Simulation summary

With r2SCAN, we obtain for AcOBr (actinium oxybromide) in P4/nmm an enthalpy of formation of -3.31 eV/atom.